[r2SCAN] Mg8In2Sb in C2/m: mean Bader charge on magnesium atoms = 1.01 e, mean Bader charge on indium atoms = -2.62 e, mean Bader charge on antimony atoms = -2.87 e
[r2SCAN] Ho2CF2 in P-3m1: mean Bader charge on holmium atoms = 1.96 e, mean Bader charge on carbon atoms = -2.23 e, mean Bader charge on fluorine atoms = -0.85 e
[r2SCAN] tetragonal intermetallic PaCo₂Ir in P4/mmm, no. 123: mean Bader charge on protactinium atoms = 1.38 e, mean Bader charge on cobalt atoms = -0.14 e, mean Bader charge on iridium atoms = -1.11 e
[r2SCAN+rVV10] KCeTe4 in P4/nbm: mean Bader charge on potassium atoms = 0.80 e, mean Bader charge on cerium atoms = 1.66 e, mean Bader charge on tellurium atoms = -0.62 e
[r2SCAN] tetragonal intermetallic PdCu₂Al₄ in I4/mmm, no. 139: mean Bader charge on palladium atoms = -2.79 e, mean Bader charge on copper atoms = -1.62 e, mean Bader charge on aluminum atoms = 1.51 e
[r2SCAN] orthorhombic cerium neodymium sulfide CeNdS₃ in Pnma, no. 62: mean Bader charge on cerium atoms = 1.89 e, mean Bader charge on neodymium atoms = 1.95 e, mean Bader charge on sulfur atoms = -1.28 e
[r2SCAN] tetragonal yttrium zirconium indium oxide Y₂ZrInO in P4/mmm, no. 123: mean Bader charge on yttrium atoms = 1.36 e, mean Bader charge on zirconium atoms = 0.72 e, mean Bader charge on indium atoms = -1.85 e, mean Bader charge on oxygen atoms = -1.58 e
[r2SCAN] Sc4GeAs2Se in P2/m: mean Bader charge on scandium atoms = 1.64 e, mean Bader charge on germanium atoms = -1.76 e, mean Bader charge on arsenic atoms = -1.71 e, mean Bader charge on selenium atoms = -1.40 e